r2SCAN predicts that Na3Ho3SnS8 in R-3m has a minimum tin–sulfur bond distance d$_{min}$ of 2.60 Å, a minimum holmium–sulfur bond distance d$_{min}$ of 2.71 Å and a minimum sodium–sulfur bond distance d$_{min}$ of 2.89 Å.

r2SCAN gives Nb2 Ni1 Ru1 Sn2 in No. 122 a minimum nickel–tin bond distance d$_{min}$ of 2.59 Å and a minimum niobium–ruthenium bond distance d$_{min}$ of 2.62 Å.

r2SCAN+U gives Ni1 O24 P6 Sb3 in No. 146 a minimum phosphorus–oxygen bond distance d$_{min}$ of 1.49 Å, a minimum nickel–oxygen bond distance d$_{min}$ of 1.95 Å and a minimum antimony–oxygen bond distance d$_{min}$ of 1.95 Å.

r2SCAN gives Al1 Ga1 Y1 in No. 12 a minimum gallium–aluminum bond distance d$_{min}$ of 2.57 Å and a minimum yttrium–gallium bond distance d$_{min}$ of 3.05 Å.

r2SCAN predicts that Al1 Dy3 Ni1 S7 in No. 173 has a minimum aluminum–sulfur bond distance d$_{min}$ of 2.23 Å, a minimum nickel–sulfur bond distance d$_{min}$ of 2.42 Å and a minimum dysprosium–sulfur bond distance d$_{min}$ of 2.74 Å.

r2SCAN gives Ag4 F7 Pd1 in No. 1 a minimum silver–fluorine bond distance d$_{min}$ of 2.11 Å and a minimum palladium–fluorine bond distance d$_{min}$ of 2.11 Å.

r2SCAN gives NdMgNi4H4 in Pmn21 a minimum nickel–hydrogen bond distance d$_{min}$ of 1.62 Å, a minimum magnesium–hydrogen bond distance d$_{min}$ of 2.16 Å and a minimum neodymium–hydrogen bond distance d$_{min}$ of 2.37 Å.

r2SCAN gives Cu3 Mg1 Y3 in No. 63 a shortest Cu–Cu distance of 2.46 Å, a minimum magnesium–copper bond distance d$_{min}$ of 2.78 Å and a minimum yttrium–copper bond distance d$_{min}$ of 2.90 Å.

r2SCAN+rVV10 predicts that Ac6US12 in R-3 has a minimum uranium–sulfur bond distance d$_{min}$ of 2.57 Å and a minimum actinium–sulfur bond distance d$_{min}$ of 2.89 Å.

r2SCAN+rVV10 gives As1 Te3 Zr3 in No. 11 a minimum zirconium–arsenic bond distance d$_{min}$ of 2.64 Å and a minimum zirconium–tellurium bond distance d$_{min}$ of 2.86 Å.

r2SCAN predicts that RhPd2AgIn4 in R-3m has a minimum rhodium–indium bond distance d$_{min}$ of 2.75 Å, a minimum palladium–indium bond distance d$_{min}$ of 2.79 Å and a minimum silver–indium bond distance d$_{min}$ of 2.88 Å.

r2SCAN gives Cu2 In2 Mg1 in No. 59 a minimum copper–indium bond distance d$_{min}$ of 2.67 Å and a minimum magnesium–copper bond distance d$_{min}$ of 2.67 Å.

r2SCAN gives TiRhPt in P63/mmc a minimum titanium–rhodium bond distance d$_{min}$ of 2.50 Å and a shortest Pt–Pt distance of 2.71 Å.

r2SCAN+rVV10 gives Au1 Cl6 Na1 in No. 12 a shortest Cl–Cl distance of 2.00 Å, a minimum gold–chlorine bond distance d$_{min}$ of 2.30 Å and a minimum sodium–chlorine bond distance d$_{min}$ of 2.69 Å.

r2SCAN+U gives Co1 Gd1 O3 in No. 62 a minimum cobalt–oxygen bond distance d$_{min}$ of 1.92 Å and a minimum gadolinium–oxygen bond distance d$_{min}$ of 2.28 Å.

r2SCAN+rVV10 predicts that As1 P1 S4 in No. 2 has a minimum phosphorus–sulfur bond distance d$_{min}$ of 1.98 Å and a minimum arsenic–sulfur bond distance d$_{min}$ of 2.30 Å.